Mg5SSe4 in Immm by AK13 (remark: doubtful) -> mean electron mass 0.37 electron masses